{"formula": "Hf4Zr2FeAs2", "sg": "Amm2", "xc": "SOGGA", "mean atomic volume [Å³ per atom]": 18}